crystal	case	method	remark	energy of desorption [eV]
H-covered diamond(001)-2×1	reaction H* → H(g) (desorption of a radical) at a surface C atom, 1.01 nm² slab cell	RPBE//r2SCAN+rVV10	not checked against measurements	4.44